Computed values

formula	symmetry	system	method	remark	E_f [eV]
GeSiO4	P21, #4	neutral O vacancy (site 1 of 4), 24-atom supercell, referenced to the pure elements	DFT-LDA	doubtful	5.35
HfZrSe4	P-3m1, #164	neutral Se vacancy (site 1 of 4), 36-atom supercell, referenced to the pure elements	PBE+D3(BJ)	-	3.14
AlIn3P4	P-43m, #215	neutral Li at an interstitial site, 32-atom supercell, referenced to the pure elements	DFT (PBE)	-	0.31
Mg3Zn3Se5O	R3, #146	neutral Zn vacancy (site 1 of 3), 24-atom supercell, referenced to the pure elements	PET-OMat-S+D3(BJ) (machine-learned potential)	-	3.24
rhombohedral GeSe	R3m	neutral Cu interstitial, 32-atom cell, Se-rich	DFT (PBEsol)	-	1.36
TaWCSi	P-1	neutral Ta vacancy (16-fold site), under +1.2% of biaxial strain in the (001) plane (on the ordered crystal's own axes), 24-atom cell, from the pure elements	DFT (r2SCAN)	doubtful: it includes the strain energy of another functional's geometry	1.44
SnPtS2Se2	P2/m, #10	neutral Sn vacancy, 24-atom supercell, referenced to the pure elements	DFT (PBE)	doubtful: it includes the strain energy of another functional's geometry	3.42
HfZr2TiO8	I-4, #82	neutral Ti antisite on the Zr site (8-fold site), 24-atom supercell, referenced to the pure elements	DFT (PBEsol)	-	2.27
Zr2Nb3SiCN3	Cm, #8	neutral Nb vacancy (5-fold site), 30-atom supercell, referenced to the pure elements	DFT (PBEsol)	-	1.71
SnGe3Si2N8	R3m, #160	neutral N vacancy (next to 2 Ge and 2 Si), 28-atom supercell, referenced to the pure elements	DFT (r2SCAN)	-	3.83
NbS2	-	neutral S antisite on the Nb site in a sheet, S-rich environment, 36 atoms per supercell	DFT (PBE)	-	1.14
GeSi2C2Sn	P3m1	neutral Ge vacancy, 24-atom cell, from the pure elements	DFT (PBE)	doubtful: it includes the strain energy of another functional's geometry	-0.46